Compound, Space group, Functional, Theoretical band-gap energy [eV]
La₂C₂S, C2/c, HSE06, 0.00
Y₂CrS₄, Pca2₁, HSE06, 1.32